| Crystal | Symmetry | Functional | Unscreened plasma energy of free electrons [eV] | Least unscreened plasma energy over polarisations [eV] | Lowest plasmon [eV] | Sunlight absorbed by an opaque piece [%] | Daylight through a 10 nm film [%] | Width of hyperbolic range [eV] |
|---|---|---|---|---|---|---|---|---|
| LaTaCo | #129 | r2SCAN meta-GGA | 4.76 | 4.59 | 13.61 | 44 | 20 | 0.00 |